First-principles data

hexagonal V₂NAs [P6₃/mmc], (112̄0) slab, 4.6 Å film by HSE06 -> E_vac − EF 4.55 eV
rhombohedral W₄Ti₃ [R3̄m], (0001) slab, 6.3 Å film by WC -> E_vac − EF 3.93 eV